Calculated properties

We ran r2SCAN meta-GGA on tetragonal HfMoAg (space group P4/nmm) and found that its plasma frequency is 4.35 eV, its rms Fermi velocity is 5.44 ×10⁵ m/s, its resistivity times mean free path is 14.7 ×10⁻¹⁶ Ω m², its lowest plasma frequency is 3.84 eV, its highest plasma frequency is 4.59 eV and its resistivity times mean free path along best axis is 13.7 ×10⁻¹⁶ Ω m².
We ran r2SCAN+rVV10 on monoclinic Y6Te3Se2S (space group C2/m) and found that its plasma frequency is 2.54 eV, its rms Fermi velocity is 4.56 ×10⁵ m/s, its resistivity times mean free path is 37.8 ×10⁻¹⁶ Ω m², its lowest plasma frequency is 1.35 eV, its highest plasma frequency is 3.12 eV and its resistivity times mean free path along best axis is 26.3 ×10⁻¹⁶ Ω m².
We ran r2SCAN meta-GGA on orthorhombic ZrRh6Al5 (space group Cmmm) and found that its plasma frequency is 3.67 eV, its rms Fermi velocity is 4.91 ×10⁵ m/s, its resistivity times mean free path is 19.3 ×10⁻¹⁶ Ω m², its lowest plasma frequency is 2.83 eV, its highest plasma frequency is 4.62 eV and its resistivity times mean free path along best axis is 11.3 ×10⁻¹⁶ Ω m².
When SrPd3Ga4 (space group P4/mmm) is calculated with r2SCAN meta-GGA, the plasma frequency is 5.91 eV, the rms Fermi velocity is 7.99 ×10⁵ m/s, the resistivity times mean free path is 11.8 ×10⁻¹⁶ Ω m², the lowest plasma frequency is 3.93 eV, the highest plasma frequency is 6.69 eV and the resistivity times mean free path along best axis is 9.26 ×10⁻¹⁶ Ω m².
We ran r2SCAN meta-GGA on hexagonal MgRh2 (space group P6_3/mmc) and found that its plasma frequency is 4.81 eV, its rms Fermi velocity is 4.70 ×10⁵ m/s, its resistivity times mean free path is 10.8 ×10⁻¹⁶ Ω m², its lowest plasma frequency is 3.36 eV, its highest plasma frequency is 5.39 eV and its resistivity times mean free path along best axis is 9.24 ×10⁻¹⁶ Ω m².
We ran r2SCAN meta-GGA on monoclinic Li3Ce2PaS6 (space group C2/m) and found that its plasma frequency is 1.10 eV, its rms Fermi velocity is 1.40 ×10⁵ m/s, its resistivity times mean free path is 67.5 ×10⁻¹⁶ Ω m², its lowest plasma frequency is 0.92 eV, its highest plasma frequency is 1.25 eV and its resistivity times mean free path along best axis is 55.1 ×10⁻¹⁶ Ω m².
We ran r2SCAN meta-GGA on tetragonal La8Si5As (space group I-4) and found that its plasma frequency is 1.39 eV, its rms Fermi velocity is 1.47 ×10⁵ m/s, its resistivity times mean free path is 43.6 ×10⁻¹⁶ Ω m², its lowest plasma frequency is 1.36 eV, its highest plasma frequency is 1.44 eV and its resistivity times mean free path along best axis is 40.1 ×10⁻¹⁶ Ω m².
When rhombohedral Y3Rh8Sn (space group R3m) is calculated with r2SCAN meta-GGA, the plasma frequency is 3.26 eV, the rms Fermi velocity is 3.10 ×10⁵ m/s, the resistivity times mean free path is 16.3 ×10⁻¹⁶ Ω m², the lowest plasma frequency is 2.96 eV, the highest plasma frequency is 3.40 eV and the resistivity times mean free path along best axis is 15.0 ×10⁻¹⁶ Ω m².
We ran r2SCAN+rVV10 on Na2YPaTe4 (space group P2/m) and found that its plasma frequency is 0.93 eV, its rms Fermi velocity is 2.15 ×10⁵ m/s, its resistivity times mean free path is 127 ×10⁻¹⁶ Ω m², its lowest plasma frequency is 0.38 eV, its highest plasma frequency is 1.33 eV and its resistivity times mean free path along best axis is 67.2 ×10⁻¹⁶ Ω m².
We ran r2SCAN meta-GGA on orthorhombic Tb3Pt2Ga9 (space group Immm) and found that its plasma frequency is 3.99 eV, its rms Fermi velocity is 6.33 ×10⁵ m/s, its resistivity times mean free path is 20.8 ×10⁻¹⁶ Ω m², its lowest plasma frequency is 2.83 eV, its highest plasma frequency is 4.52 eV and its resistivity times mean free path along best axis is 16.2 ×10⁻¹⁶ Ω m².
We ran r2SCAN meta-GGA on trigonal ScZrCS (space group P-3m1) and found that its plasma frequency is 2.72 eV, its rms Fermi velocity is 4.42 ×10⁵ m/s, its resistivity times mean free path is 31.9 ×10⁻¹⁶ Ω m², its lowest plasma frequency is 0.75 eV, its highest plasma frequency is 3.29 eV and its resistivity times mean free path along best axis is 22.0 ×10⁻¹⁶ Ω m².
When cubic Sc7Bi (space group Fm-3m) is calculated with r2SCAN meta-GGA, the plasma frequency is 2.30 eV, the rms Fermi velocity is 2.18 ×10⁵ m/s, the resistivity times mean free path is 22.5 ×10⁻¹⁶ Ω m² and the spin polarisation of current is 29 %.
We ran r2SCAN meta-GGA on cubic Li2PtGa (space group F-43m) and found that its plasma frequency is 7.58 eV, its rms Fermi velocity is 9.56 ×10⁵ m/s and its resistivity times mean free path is 8.59 ×10⁻¹⁶ Ω m².
When monoclinic CaPdAl11 (space group C2/m) is calculated with r2SCAN meta-GGA, the plasma frequency is 6.20 eV, the rms Fermi velocity is 8.49 ×10⁵ m/s, the resistivity times mean free path is 11.7 ×10⁻¹⁶ Ω m², the lowest plasma frequency is 4.92 eV, the highest plasma frequency is 7.48 eV and the resistivity times mean free path along best axis is 8.39 ×10⁻¹⁶ Ω m².
We ran r2SCAN meta-GGA on Ca4AgAu5 (space group P4/mmm) and found that its plasma frequency is 5.17 eV, its rms Fermi velocity is 7.04 ×10⁵ m/s, its resistivity times mean free path is 14.2 ×10⁻¹⁶ Ω m², its lowest plasma frequency is 4.61 eV, its highest plasma frequency is 5.43 eV and its resistivity times mean free path along best axis is 12.6 ×10⁻¹⁶ Ω m².
We ran r2SCAN meta-GGA on tetragonal HfZr4TiSi4 (space group P4/m) and found that its plasma frequency is 2.33 eV, its rms Fermi velocity is 2.65 ×10⁵ m/s, its resistivity times mean free path is 25.7 ×10⁻¹⁶ Ω m², its lowest plasma frequency is 2.30 eV, its highest plasma frequency is 2.35 eV and its resistivity times mean free path along best axis is 25.2 ×10⁻¹⁶ Ω m².
We ran r2SCAN meta-GGA on tetragonal Sc4MgPd3 (space group P4/mmm) and found that its plasma frequency is 4.45 eV, its rms Fermi velocity is 4.61 ×10⁵ m/s, its resistivity times mean free path is 12.4 ×10⁻¹⁶ Ω m², its lowest plasma frequency is 4.28 eV, its highest plasma frequency is 4.54 eV and its resistivity times mean free path along best axis is 11.9 ×10⁻¹⁶ Ω m².
When TmPdZn (space group P-62m) is calculated with r2SCAN meta-GGA, the plasma frequency is 3.98 eV, the rms Fermi velocity is 4.08 ×10⁵ m/s, the resistivity times mean free path is 14.5 ×10⁻¹⁶ Ω m², the lowest plasma frequency is 3.42 eV, the highest plasma frequency is 4.91 eV and the resistivity times mean free path along best axis is 9.40 ×10⁻¹⁶ Ω m².
We ran r2SCAN meta-GGA on cubic Zn28In (space group I-43m) and found that its plasma frequency is 7.92 eV, its rms Fermi velocity is 11.6 ×10⁵ m/s and its resistivity times mean free path is 9.67 ×10⁻¹⁶ Ω m².
When tetragonal Nb2Fe5SiB2 (space group P4/mbm) is calculated with r2SCAN meta-GGA, the plasma frequency is 2.21 eV, the rms Fermi velocity is 2.53 ×10⁵ m/s, the resistivity times mean free path is 28.5 ×10⁻¹⁶ Ω m², the lowest plasma frequency is 1.23 eV, the highest plasma frequency is 3.41 eV and the resistivity times mean free path along best axis is 13.7 ×10⁻¹⁶ Ω m².
We ran r2SCAN meta-GGA on CoIr2Ga3 (space group P4/mmm) and found that its plasma frequency is 4.39 eV, its rms Fermi velocity is 6.48 ×10⁵ m/s, its resistivity times mean free path is 17.8 ×10⁻¹⁶ Ω m², its lowest plasma frequency is 2.76 eV, its highest plasma frequency is 5.01 eV and its resistivity times mean free path along best axis is 13.6 ×10⁻¹⁶ Ω m².
When triclinic Ni13As2 (space group P-1) is calculated with r2SCAN meta-GGA, the plasma frequency is 3.19 eV, the rms Fermi velocity is 1.97 ×10⁵ m/s, the resistivity times mean free path is 12.8 ×10⁻¹⁶ Ω m², the lowest plasma frequency is 2.92 eV, the highest plasma frequency is 3.63 eV and the resistivity times mean free path along best axis is 10.3 ×10⁻¹⁶ Ω m².
When orthorhombic Sc6Pd5Pt (space group Immm) is calculated with r2SCAN meta-GGA, the plasma frequency is 5.64 eV, the rms Fermi velocity is 6.09 ×10⁵ m/s, the resistivity times mean free path is 9.84 ×10⁻¹⁶ Ω m², the lowest plasma frequency is 5.27 eV, the highest plasma frequency is 5.96 eV and the resistivity times mean free path along best axis is 8.98 ×10⁻¹⁶ Ω m².
When YIrAl4 (space group Pmma) is calculated with r2SCAN meta-GGA, the plasma frequency is 2.57 eV, the rms Fermi velocity is 4.24 ×10⁵ m/s, the resistivity times mean free path is 36.8 ×10⁻¹⁶ Ω m², the lowest plasma frequency is 2.54 eV, the highest plasma frequency is 2.62 eV and the resistivity times mean free path along best axis is 34.2 ×10⁻¹⁶ Ω m².